Crystal  Space group  Case  Method  Adsorption energy of whole O2 in RPBE [eV]
MgPd4Au4  I4/mmm  (301) surface  RPBE  -0.18